With PET-OMat-S (machine-learned potential), we obtain for ordered Tl2Se2.5Te0.5 (#87) (P = 0.5 GPa) a mean atomic volume of 28 Å³/atom.

Calculations on Al3Cu4Ti (#123) with DFT (PBEsol) yield a mean atomic volume of 13 Å³/atom.